Calculated properties

amorphous In-Zn oxide (In:Zn = 1:2), 24 In atoms, defect-free, quenched sample 3 / LAK on r2SCAN geometries (remark: such values missed their lab check, which had only other elements; a learned potential made the glass) / average magnitude of the ¹¹⁵In quadrupole coupling constant C_Q over all In atoms: 179 MHz / mean absolute ¹¹⁵In C_Q of the 9 InO5 sites: 202 MHz / mean absolute ¹¹⁵In C_Q of the 14 InO6 sites: 168 MHz
amorphous phase of In-Ga-Zn-O with 1:2:1 cation stoichiometry, defectless / DFT (r2SCAN) (remark: such values missed their lab check, which had only other elements; a learned potential made the glass) / average magnitude of the ¹¹⁵In quadrupole coupling constant C_Q (mean of 8 melt-quenched structures): 212 MHz / mean absolute ¹¹⁵In quadrupolar coupling constant C_Q (minimum of 8 quenched samples): 195 MHz / mean absolute ¹¹⁵In quadrupolar coupling constant C_Q (maximum of 8 quenched samples): 240 MHz / 1σ of the mean absolute ¹¹⁵In C_Q over 8 quenched samples: 16 MHz
amorphous In2O3, 72 In atoms, sample 7, generated by quenching, no defect introduced / LAK on r2SCAN geometries (remark: such values missed their lab check, which had only other elements; a learned potential made the glass) / average magnitude of the ¹¹⁵In quadrupole coupling constant C_Q over all In atoms: 201 MHz / mean absolute ¹¹⁵In C_Q of the 6 InO4 sites: 246 MHz / mean absolute ¹¹⁵In C_Q of the 32 InO5 sites: 223 MHz / mean absolute ¹¹⁵In C_Q of the 34 InO6 sites: 172 MHz
amorphous In-Ga oxide (In:Ga = 1:2), 24 In atoms, defect-free, quenched sample 8 / LAK on r2SCAN geometries (remark: such values missed their lab check, which had only other elements; a learned potential made the glass) / average magnitude of the ¹¹⁵In quadrupole coupling constant C_Q over all In atoms: 207 MHz / mean absolute ¹¹⁵In C_Q of the 14 InO5 sites: 180 MHz / mean absolute ¹¹⁵In C_Q of the 9 InO6 sites: 241 MHz